Computed values

crystal; space group; system; functional; energy relative to the unstrained cell [meV/atom]; uniaxial stress, positive in tension [GPa]
B2 PdAl; Pm-3m; uniaxially strained by -1.6% along [110]; MEAM (force field); 1.244; -1.853